We ran rev-vdW-DF2 on the band of the bend of OH bonded to Al and In (the higher in wavenumber of 2 such; one mode per cell) at the reacting site after the step O-H* + AlMe3 → O-AlMe2* + CH4 on amorphous InGaZnO4 with 6.9 OH per nm² (1.2 nm² cell) (remark: not checked against measurements; one small patch, and a learned potential made the glass; the product may have lower forms) and found that its I_IR per cell (E ⊥ surface) is 59 km/mol. We ran HSE06 on r2SCAN geometries on an In atom (bonded to 6 O at 2.12 to 2.34 Å) (the 2nd highest in coupling of 3 such) in amorphous indium zinc oxide with an atomic In:Zn ratio of 5:1 (no defects, quench #4) (remark: such values missed their lab check, which had only other elements; a learned potential made the glass; the sign means little, as η is near 1) and found that its ¹¹⁵In C_Q is -136 MHz. When layered hexagonal GaN doped with 33.3 cat% Gd, held flat (lattice-matched in plane to wurtzite (0001), biaxially strained by -3%, one SQS supercell (Ga32Gd16N48)) is calculated with DFT-LDA (remark: not checked against measurements), the a is 3.272 Å and the c lattice parameter is 5.892 Å. We ran optB88-vdW//rev-vdW-DF2 on Ni(PF3) adsorbed at 8.6 SiCl nm⁻² precoverage on the Ni-terminated δ-Ni2Si(100) surface (axes b<a<c) (periodic surface cell of 1.05 square nanometres) (remark: the same calculation in rev-vdW-DF2 missed its lab check on clean surfaces; the layer rearranges into a higher form than its reference, and a lower one may exist; the layer has a lower arrangement that the search missed) and found that its formation energy relative to Ni(s), HF(g), PH3(g) and H2(g) is -1.72 eV and its change in adsorbate binding energy from the clean surface (positive = weakened, negative = strengthened) is 1.42 eV. When the (Be_Ga + V_As) complex in zinc blende GaAs (F-43m) (spin state with total moment 0 μB for defect charge 0 and 1 μB for defect charge -1, metastable form of the defect at charge 0) is calculated with HSE06 hybrid DFT (remark: one charge is never the lowest (negative U); other motions may carry the capture; one vibration describes it poorly; such barriers missed their lab check, and real ones can be far lower), the Marcus activation energy for hole capture by the defect in charge state -1 is 0.26 eV. We ran DFT (PBEsol) on the band of the Si-C stretch of CH3 bonded to Si (mixed with the wag of SiH2 bonded to C and Ge; one mode per cell) at the reacting site after the step SiH3CH3(g) → SiH2CH3* + H* (at the two atoms of one dimer (bare Ge and bare Ge)) on germanium (001) (clean, 2x1 reconstruction) (slab model with a cell area of 2.6 nm²) (remark: not checked against measurements; the product may have lower forms; rough, from few k-points) and found that its integrated IR absorption intensity per cell, summed over both in-plane polarisations is 13 km/mol. When an As dangling bond (backed by two Ga and one As) with added OH near the interface of Al2O3 on As-terminated GaAs(001) (within GaAs at 1.2 Å from interface 2, formed by Al2O3 and the lower GaAs(001) surface terminated by arsenic) is calculated with HISS (remark: one site in one model; the site was built around H, so may be tight; a lower structure may be missing; the passivant also bonds to other atoms; not checked against measurements), the binding energy (bound if positive) w.r.t. the free OH radical, p-type limit with E_F at the VBM of GaAs is 3.59 eV. We ran HSE06 hybrid DFT on the (Ca_Ga + N_O) complex in beta-Ga2O3 (C2/m) (charge +3, spin 1/2, on the O site with 3 Ga at a mean 1.91 Å and the Ga site with 6 O at a mean 2.00 Å, about C1 symmetry, nucleus: O with 1 N at 1.33 Å and 1 Ga at 2.02 Å, 1.33 Å from the atom with the most spin) and found that its isotropic ¹⁷O hyperfine constant A_iso is -16.9 MHz, its ¹⁷O anisotropic HFCC A_aniso (A∥ = A_iso + 2A_aniso) is -29.4 MHz, its quadrupolar coupling constant χ of oxygen-17 is -11.5 MHz, its quadrupole asymmetry parameter is 0.62, its net spin within the atom's Voronoi cell is 0.156 electrons and its N_s↑ − N_s↓ in the atom's PAW sphere is 0.003 electrons. When the Bi_Nb defect in cubic NbC (Fm-3m) (element-rich limits at μ_i = μ_i(pure element) or where a vacancy formation energy reaches zero, other compounds neglected) is calculated with optB86b-vdW on r2SCAN geometries (remark: not checked against measurements), the Bi impurity formation energy in the Nb-rich limit, referenced to bulk Bi is 6.20 eV and the Bi impurity formation energy in the C-rich limit, referenced to bulk Bi is 6.08 eV. We ran PBEsol on HSE06 geometries on interstitial H (charge 0; spin moment 1 μB; 1.2 Å into the amorphous SiO2 from the interface at the Si face (0001) of 4H-SiC; nearest its centre are H at 0.0 Å, C at 1.1 Å and H at 1.8 Å) in a stack of SiO2 on the polar planes of SiC (4H polytype) (remark: atoms' shifts narrowly missed their lab check; one small model of the interface) and found that its defect-induced initial-state Si 2p core-level shift for one atom 3.6 Å from the defect center is 0.01 eV and its defect-induced initial-state Si 2p core-level shift for one atom 3.7 Å from the defect center is 0.00 eV. When the intermediate of Ge-Si bond oxidation by ClO⁻ in water, computed on the GeH(SiH3)2-SiH3 cluster model of SiGe (3 further explicit waters, etchant at 1 mol/L, multistep oxidation; at this point: with the bond whole) is calculated with ωB97M-V/SMD//B3LYP-D4, the Wiberg index of the scissile Ge–Si bond to the leaving group is 0.89, the intrinsic atomic orbital partial charge on the central germanium atom is -0.16 e and the IAO partial charge of the leaving silicon atom is 0.56 e. We ran RPBE//rev-vdW-DF2 on TaI5(ads) on Al3Ta(110) with Al termination and a precoverage of 17.2 Al/nm² (periodic surface cell of 1.4 square nanometres) (remark: the same calculation in rev-vdW-DF2 missed its lab check on clean surfaces; the surface itself rearranges; an adsorbed state may be short-lived) and found that its change in adsorbate binding energy from the clean surface (positive = weakened, negative = strengthened) is 0.65 eV. When Al on Sn's site in rutile SnO2 (P42/mnm) (net spin 1 μB at charge 0 and 0 μB at charge -1) is calculated with HSE06 hybrid DFT, the ΔQ (0/-1) is 2.72 amu^½ Å and the maximum atomic displacement between charge states 0 and -1 is 0.19 Å. When the Pt_i defect in CuAu-ordered Ga0.5Al0.5As (P-4m2) (ordered structure, atoms exchanged with the bulk elements) is calculated with HSE06 hybrid DFT (remark: a lower state may be missing; a hybrid suits this metal reservoir poorly; not checked against measurements), the defect formation energy with E_F halfway between the VBM and CBM is 1.27 eV, the q minimizing the formation energy E_f(q) at E_F = E_g/2 above the VBM is 0.00 e and the charge-state 0 formation energy (E_F at the VB maximum) is 1.27 eV. We ran r2SCAN meta-GGA on a Ga atom (neighbours O at 1.84, 1.84 and 1.87 Å; H at 1.55 Å; nearest metal Ga at 2.78 Å; 1.55 Å from the defect) at an O vacancy holding two H (charge 0; as two H on metals; the missing O was bonded to 3 Ga; nearest metals Ga at 1.7 Å, Ga at 1.9 Å, Ga at 2.3 Å, Ga at 3.3 Å and Ga at 3.4 Å) in amorphous gallium zinc oxide with an atomic Ga:Zn ratio of 5:1 (remark: such values missed their lab check; a learned potential made the glass) and found that its C_Q(⁷¹Ga) is -27.5 MHz and its η (EFG) is 0.69. When intact adsorbed AlCl3 on a-Si2N2O terminated by NH2 (1.7 nm⁻²), OH (3.4 nm⁻²) and NH (3.4 nm⁻²) (θ = 0.85 nm⁻²) is calculated with r2SCAN on r2SCAN+rVV10 geometries (remark: one small patch, and a learned potential made the glass; the surface is metastable, as it has a lower form; a bond of the surface opens), the vacuum-level shift upon adsorption (vs. the adsorbate-free surface) is 1.68 eV.